Computed values

SG4 predicts that Ta2PtCoCu2Al2 (#115) has a volume of 14.0 Å³ per atom.